Calculated properties

W_4 supported on CH3-passivated Si(111), every top-layer Si atom capped by a single CH3, lowest form found, unreacted with the surface by HSE06+D3(BJ)//r²SCAN+rVV10 (remark: the same calculation in r2SCAN+rVV10 missed its lab check; rests on an intact structure that is metastable against reacting with the surface) => per-atom dissociation energy of the supported cluster into isolated adatoms 2.98 eV, mean adsorption energy per atom relative to free atoms (positive = exothermic) 3.36 eV, fragmentation energy into adsorbed clusters of 2 and 2 atoms 5.11 eV
cluster of 4 Ru atoms on freestanding single-layer MoS2 with one S vacancy per 16 top-layer S sites, lowest form found, unreacted with the surface by DFT (PBEsol) (remark: the same calculation in r2SCAN+rVV10 missed its lab check; each separated part has a vacancy of its own; rests on an intact structure that is metastable against reacting with the surface) => per-atom dissociation energy of the supported cluster into isolated adatoms 0.02 eV, E_detach (one atom to an isolated adatom) 0.09 eV, fragmentation energy into adsorbed clusters of 2 and 2 atoms 0.32 eV
W cluster (n = 3) deposited on α-cristobalite SiO2(101) with 4.9 Q³ (single) silanols per nm², lowest form found, unreacted with the surface by rev-vdW-DF2 (remark: the same calculation in r2SCAN+rVV10 missed its lab check; rests on an intact structure that is metastable against reacting with the surface) => per-atom dissociation energy of the supported cluster into isolated adatoms 3.51 eV, E_form per atom (vs. bulk metal) 4.62 eV, mean adsorption energy per atom relative to free atoms (positive = exothermic) 4.11 eV
Pd6 cluster adsorbed on the bare theta-TaN(0001) surface with Ta termination, lowest form found, unreacted with the surface by r²SCAN+rVV10 (remark: this method missed its lab check; a larger cell may hold a lower, longer shape; the program warned about an electronic state; the slab's magnetism may be an artefact) => per-atom dissociation energy of the supported cluster into isolated adatoms 0.06 eV, E_detach (one atom to an isolated adatom) 0.01 eV, mean adsorption energy per atom relative to free atoms (positive = exothermic) 5.45 eV, fragmentation energy into adsorbed clusters of 4 and 2 atoms 0.13 eV, fragmentation energy into adsorbed clusters of 3 and 3 atoms 0.11 eV
5-atom Ir cluster on the Co(0001) surface, lowest form found, unreacted with the surface by RPBE (remark: the same calculation in r2SCAN+rVV10 missed its lab check; a larger cell may hold a lower, longer shape; rests on an intact structure that is metastable against reacting with the surface) => per-atom dissociation energy of the supported cluster into isolated adatoms 0.53 eV, E_detach (one atom to an isolated adatom) 0.73 eV, E_form per atom (vs. bulk metal) 1.03 eV, mean adsorption energy per atom relative to free atoms (positive = exothermic) 5.50 eV, fragmentation energy into adsorbed clusters of 3 and 2 atoms 1.25 eV
2-atom Ni cluster on bare β-Si3N4(0001), lowest form found, unreacted with the surface by rev-vdW-DF2 (remark: the same calculation in r2SCAN+rVV10 missed its lab check; the surface is metastable, as it has a lower form) => per-atom dissociation energy of the supported cluster into isolated adatoms 0.04 eV, E_detach (one atom to an isolated adatom) 0.08 eV, E_form per atom (vs. bulk metal) 0.30 eV
5-atom Sn cluster on the Ru(0001) surface, lowest form found, unreacted with the surface by DFT (PBEsol) (remark: the same calculation in r2SCAN+rVV10 missed its lab check) => per-atom dissociation energy of the supported cluster into isolated adatoms 0.19 eV, E_detach (one atom to an isolated adatom) 0.18 eV, fragmentation energy into adsorbed clusters of 3 and 2 atoms 0.24 eV
Ru_5 cluster on the bare CoSi2(111) surface, Si-Co-Si trilayer termination, lowest form found, unreacted with the surface by RPBE (remark: the same calculation in r2SCAN+rVV10 missed its lab check; a cluster reacted with the surface in this method; the flat form isn't level) => per-atom dissociation energy of the supported cluster into isolated adatoms -0.49 eV, E_detach (one atom to an isolated adatom) -1.24 eV, E_form per atom (vs. bulk metal) 0.31 eV, mean adsorption energy per atom relative to free atoms (positive = exothermic) 5.67 eV